CCHCHCHCC* → CCHCHCHC* + C* on Ru(0001) / r2SCAN+rVV10//rev-vdW-DF2 (remark: not checked against measurements) / reaction energy relative to isolated adsorbed species, without coadsorbate interactions: -0.85 eV
gaseous TaCl⁺, quartet, cation of: tantalum monochloride / PBE0-D3(BJ)//ωB97X-D3(BJ) (remark: the doublet is spin-contaminated, so the true gap may differ much) / ΔE_elec (doublet − quartet): 0.42 eV